Calculated properties

* orthorhombic Ti₃Ni₃Pt₂ (space group Pmmm): DFT-r2SCAN colour parameter L* 81, CIELAB a* (+ red, − green) 2, CIELAB b* (+ yellow, − blue) 0.00, CIE 1976 a,b chroma 2